Simulation summary

crystal & space group & system & theory & remark & result & lab value \\
\hline
MnGa$_{2}$O$_{4}$ & C2/m & (110)-oriented surface, thickness t = 14.3 Å & PET-OMat-S (machine-learned potential) & not the ground state & surface energy 0.81 J/m2 & - \\
CdI2-type HfTe$_{2}$ & - & substitutional lead on the hafnium site, 1/9 substitution & HSE12s & - & density of states within about 0.4 eV of the Fermi level 0.270 states/eV per atom & - \\
MnAl & Pm$\bar{3}$m & substitutional beryllium on the manganese site, 25% Be-doped & WC & - & density of states within about 0.4 eV of the Fermi level 0.833 states/eV per atom; spin polarisation near the Fermi level -54.32 %; net spin moment of the cell 4.294 μB; largest spin moment on one atom 1.470 μB & - \\
LaScRu$_{2}$O$_{6}$ & R3 & - & LDA & doubtful: it includes the strain energy of another functional's geometry & formation energy -2.39 eV/atom & - \\
YIn6 & P4/nbm & - & PBEsol & without LO-TO splitting & highest zone-center phonon frequency 200 cm-1 & - \\
Ag$_{2}$AuVS$_{4}$ & I$\bar{4}$2m & neutral vanadium-on-gold antisite defect, 32-atom supercell, referenced to the pure elements & LDA & doubtful: it includes the strain energy of another functional's geometry & formation energy -0.90 eV & - \\
wurtzite MgSe & P6$_{3}$mc & - & HSE03 & - & theoretical widest gap near the Fermi level 3.440 eV; theoretical gap between filled and empty levels 3.440 eV & MgSe (zincblende, F-43m): band gap = 4.0 eV \\
RaCa$_{2}$Sb$_{2}$ & P$\bar{3}$m1 & (10$\bar{1}$1)-oriented surface, thickness t = 11.9 Å & SCAN & - & electron affinity 1.97 eV & - \\